| Compound | Functional | Result |
|---|---|---|
| Si hopping along Si⁰-Si²⁺-O at a Si(001)/SiO2 interface, model A (entry 7: Si-Si 2.40 Å, Si-O-Si 136°) | HSE06 | formation energy relative to the atom in crystalline Si 3.24 eV; energy change in the hop -0.328 eV; migration barrier 0.826 eV |
| As atom migrating along Si(0)–Si(II)–O in Si(001)–SiO₂ interface model A (entry 4, 2.37 Å Si–Si bond, 126° Si–O–Si angle) strained by -1.2% | PET-MAD (a learned potential) | formation energy relative to the atom in crystalline Si 2.77 eV; energy change in the hop 0.916 eV |